Within r²SCAN+rVV10, RaCl2 [Fm-3m, #225] (ISPIN = 1) is found to have a volumetric mass density of 4.71 g/cm^3 and a crystal binding energy relative to isolated atoms of 4.36 eV/atom. When RaCl2 (phase not stated) is measured, the density is 4.91 g/cm³ (monoclinic).
NaBa4Lu3H6O6 [R-3, #148] was studied in r2SCAN meta-GGA, where its electronic contribution to the dielectric constant from r2SCAN equals 3.95.
V2O5 [Pnnm, #58] was studied in r²SCAN+U, where its volumetric mass density equals 3.31 g/cm^3 and its energy relative to competing phases equals 9 meV/atom. In experiments on V2O5 (orthorhombic, Pmmn), the density is 3.36 g/cm³.
YIr2O6 [C2/m, #12] was studied in r2SCAN meta-GGA, where its largest atom-resolved magnetic moment equals 0.62 Bohr magnetons, its magnetisation μ_0M equals 0.00 T, its magnitude of the spin polarization at the Fermi level equals 0.00 % and its ferromagnetic stabilization energy relative to the lowest competing magnetic order equals -13.7 meV per magnetic atom.
CsNdIr4Si4 [P4/mmm, #123] was studied in r2SCAN meta-GGA, where its B_0 equals 76 GPa.
Cs2NaLi3Bi2 [R3m, #160] was studied in r²SCAN+rVV10, where its B_0 equals 10 GPa.
The (01-15) surface of ScTi2Mo2Tc2 [R-3m] was studied in r2SCAN meta-GGA, where its specific surface energy equals 2.45 J m⁻².
Ba3(O2)4 [Pmmm, #47] was studied in r2SCAN meta-GGA, where its volume per atom equals 16.9 Å³/atom.
Within r2SCAN meta-GGA, MgHgAl [P-3m1, #164] is found to have a net magnetic moment μ of 0.00 μ_B/atom.
Within r²SCAN+U, CuBeO2 [P42/mmc, #131] is found to have a net magnetic moment μ of 0.00 μ_B/atom.
Within HSE06 hybrid DFT, LuAgS2 [R-3m] is found to have a theoretical lowest direct bandgap of 3.56 eV and a volumetric mass density of 5.57 g/cm^3.
HfP2S6 [P42/m, #84] was studied in r²SCAN+rVV10, where its volume per atom equals 23.4 Å³/atom.
BeAlGe2AsTe [P3m1, #156] was studied in r²SCAN+rVV10, where its B_0 equals 69 GPa.
Within r2SCAN meta-GGA, a (11-23) slab of Zr2Co3Al [P63/mmc, #194] is found to have a specific surface energy of 2.21 J m⁻².
CsCuTe [R-3, #148] was studied in r2SCAN meta-GGA, where its volumetric mass density equals 4.76 g/cm^3, its energy relative to competing phases equals 49 meV/atom and its crystal binding energy relative to isolated atoms equals 2.98 eV/atom.
Within r2SCAN meta-GGA, BaAuH [P4/nmm, #129] is found to have a net magnetic moment μ of 0.00 μ_B/atom.
Within r2SCAN meta-GGA, Mn2Co8Ru10B [R-3m, #166] is found to have a net magnetic moment μ of 0.00 μ_B/atom.
A (100) slab of Ba4ZnO [Cmcm, #63] was studied in r2SCAN meta-GGA, where its work function Φ equals 2.28 eV.
NaWO2N [P212121, #19] was studied in HSE06+D3, where its heat of formation equals -1.54 eV/atom.
Within r2SCAN meta-GGA, a (20-21) slab of MgHf3B8 [P6/mmm, #191] is found to have a work function Φ of 4.21 eV.
Within r²SCAN+rVV10, CuHgAlTe3 [C222, #21] is found to have a G-modulus of 20 GPa and a modulus of elasticity in tension of 54 GPa.
A (012) slab of NiSeS [Pmn21, #31] was studied in r²SCAN+rVV10 (remark: may be polar), where its specific surface energy equals 0.70 J m⁻².
Within G₀W₀@r²SCAN, Ba2AlTaO6 [Fm-3m, #225] (start: r²SCAN) is found to have a smallest direct quasiparticle gap from G0W0 on top of r2SCAN of 5.71 eV and a G₀W₀/r²SCAN gap difference E_g(direct) − E_g(fundamental) of 0.00 eV.
Within r2SCAN meta-GGA, MnCoRhSb [F-43m, #216] is found to have a volumetric mass density of 9.58 g/cm^3, an energy relative to competing phases of 49 meV/atom, a crystal binding energy relative to isolated atoms of 4.31 eV/atom and a N(E_F) of 0.19 per eV per atom.